r²SCAN predicts that barium substituting for potassium (Ba(K)) in ordered Cs₀.₅K₀.₅O [C2/c, No. 15] (1 in 8) has an a of 7.256 Å, a lattice parameter b of 7.623 Å, a c lattice constant of 7.027 Å, an average nearest-neighbor distance at the 4-coordinate dopant site of 2.629 Å and a change in cell volume per atom of 5.003 %.
vdW-DF2 gives an isolated sheet of Cl₂CrO₂Tl [Pmm2, No. 25] (2 layers) a cleavage energy of 0.22 J/m2.
r²SCAN predicts that tantalum substituting for niobium (Ta(Nb)) in Co₄NbRu [F4̄3m, No. 216] (1 in 4) has a density of states within about 0.4 eV of the Fermi energy of 0.878 states/eV per atom, a spin polarization P close to the Fermi level of -47.98 %, a net magnetic moment of the simulation cell (spin only) of 30.55 Bohr magnetons and a largest single-site spin moment (m_max) of 1.905 Bohr magnetons.
HSE gives Mn₃NaO₆(010) surface [C2/m, No. 12] (12.6 Å film) a CBM depth below vacuum of 3.68 eV.
r²SCAN predicts that sodium substituting for barium (Na(Ba)) (site 2 of 2) in barium metatitanate [C222₁, No. 20] (1 in 6) has a net magnetic moment of the simulation cell (spin only) of 1 Bohr magnetons and a largest single-site spin moment (m_max) of 0.482 Bohr magnetons.
GGA-PBEsol gives Al₄Co₅Fe(110) surface [P4/mmm, No. 123] (8.0 Å film) a workfunction of 4.96 eV.
GGA-PBEsol predicts that CuSnZr(112̄0) surface [P6₃mc, No. 186] (6.6 Å film) has a surface formation energy of 1.63 J/m2.
OFR2 gives thallium substituting for indium (Tl(In)) in FeInPd₆ [P4/mmm, No. 123] (1 in 4) (remark: doubtful: it includes the strain energy of another functional's geometry) an energy of substitution of 1.00 eV.
r²SCAN gives cadmium substituting for aluminum (Cd(Al)) in AlFO₄Sr₃ [I4/mcm, No. 140] (1 in 4) a net magnetic moment of the simulation cell (spin only) of 1.003 Bohr magnetons and a largest single-site spin moment (m_max) of 0.196 Bohr magnetons.
MACE-MPA-0 (machine-learned potential) predicts that AgAl₂B₂Na₃S₈ [C2, No. 5] (remark: doubtful: the cell and its end members may not have kept one structure) has an energy of mixing ΔE_mix (reference states: Ag₂AlBS₄ and Na₂AlBS₄, both in space group I4̄) of -1.712 meV/atom.
r²SCAN gives CoP₂RuSc(100) surface [I4̄m2, No. 119] (3.8 Å film) a workfunction of 4.39 eV.
rVV10 predicts that an isolated sheet of divanadium pentoxide [C2/m, No. 12] (1 layer) has a CBM depth below vacuum of 6.87 eV. Measurements on V2O5 (Pmmn) find an electron affinity of 6.46 eV.
optPBE-vdW predicts that Zn substituting for Cu in TiPt2Cu [P4/mmm] (1 in 8) has a density of states within about 0.4 eV of the Fermi energy of 0.510 states/eV per atom.
LDA predicts that Os2AlInO8 [P-1] (remark: doubtful: it includes the strain energy of another functional's geometry) has an energy of mixing ΔE_mix (reference states: OsAlO₄ and OsInO₄, both in space group P21/c) of 20.18 meV/atom.
r2SCAN+rVV10 gives CrLi₂NaO₄ [I4̄2m, No. 121] a largest single-site spin moment (m_max) of 0.838 Bohr magnetons.
r²SCAN predicts that C₁₆Ca₃LaY₄ [I4mm, No. 107] has a cell volume per atom of 14.9 Å^3/atom.
optB86b-vdW gives a neutral titanium monovacancy (V(Ti)) in GeSi₂Ti₃Zr₃ [P31m, No. 157] (27-atom cell) a density of states within about 0.4 eV of the Fermi energy of 0.899 states/eV per atom.
r²SCAN gives Co substituting for Mn in VMoMn4 [F-43m] (1 in 16) an energy of substitution of -0.13 eV.
r²SCAN gives F₃InLi [P1̄, No. 2] an effective mass of electrons of 0.84 m_0.
GGA-PBEsol gives TiZn₆(0001) surface [R3̄m, No. 166] (6.9 Å film) a workfunction of 4.06 eV.
optB86b-vdW gives Bi substituting for S (site 1 of 3) in BeLa3AlS7 [P63] (1 in 28) a net magnetic moment of the simulation cell (spin only) of 1.002 Bohr magnetons and a largest single-site spin moment (m_max) of 0.308 Bohr magnetons.
MEAM (force field) gives Co₃Fe [Pm3̄m, No. 221] a cell volume per atom of 11.3 Å^3/atom.
PET-OMat-S (machine-learned potential) gives niobium substituting for palladium (Nb(Pd)) in cubic palladium diselenide (1 in 8) an energy of substitution of -0.50 eV.
PET-OMAD-S (machine-learned potential) predicts that Cu₃KP₂Rb₂ [R3̄m, No. 166] has a C44 of 10.58 GPa, a largest normal-mode wavenumber at the simulation cell's Brillouin-zone center of 366.5 1/cm, a ν (Hill average) of 0.366, a longitudinal wave speed cL in a polycrystal of 2.972 km s⁻¹, a polycrystalline transverse sound velocity of 1.367 km s⁻¹ and a θD from elastic constants of 158.1 K.
HSE12s gives Cd₂MgS₃(010) surface [Cmc2₁, No. 36] (10.6 Å film) a theoretical band-gap energy of 3.06 eV.
mBEEF predicts that niobium substituting for titanium (Nb(Ti)) (site 2 of 3) in MgNi₆Ti₅ [C2/m, No. 12] (1 in 10) has a density of states within about 0.4 eV of the Fermi energy of 0.877 states/eV per atom.
SevenNet-0 (machine-learned potential) predicts that GeMn₈Os₂Si [C2/m, No. 12] has a cell volume per atom of 11.9 Å^3/atom.
rVV10 predicts that an isolated sheet of I₆Mn₂Pb [C2/m, No. 12] (1 layer) has a net magnetic moment μ of 1.11 Bohr magnetons per atom.
GGA-PBEsol predicts that a thin film exposing the (110) face of Au₂La (about 8 Å thick, with Cu for the outermost Au) has a workfunction of 3.33 eV.
GGA-PBEsol gives AuNa₂O₂Rb(100) surface [Pnnm, No. 58] (11.2 Å film) a CBM depth below vacuum of 2.03 eV.
r²SCAN gives platinum substituting for iridium (Pt(Ir)) in Ca₂IrLaSr [P2/m, No. 10] (1 in 6) an a of 5.537 Å, a lattice parameter b of 5.804 Å, a c lattice constant of 5.801 Å, an average nearest-neighbor distance at the 6-coordinate dopant site of 2.905 Å and a change in cell volume per atom of 0.671 %.
EV93 predicts that Fe₂Nd₂O₃Se₂(100) surface [I4/mmm, No. 139] (3.9 Å film) has a net magnetic moment μ of 1.54 Bohr magnetons per atom.